Simulation summary

orthorhombic ordered In0.5Ga0.5P0.5As0.5 [Pmm2, No. 25], -0.5% biaxial strain parallel to (100); HSE06@PBE; calculated lowest direct bandgap: 0.817 eV
Cd2SSe [Cm], +1% biaxial strain in the (100) plane; PBE0; calculated energy band gap: 2.30 eV
trigonal ordered GaP0.5As0.5 [P3m1, No. 156]; PBE; volume: 22.4 Å³ per atom
tetragonal BaPbHf2O6 [P4/mmm, No. 123], at 5 GPa; LDA; volume: 13.5 Å³ per atom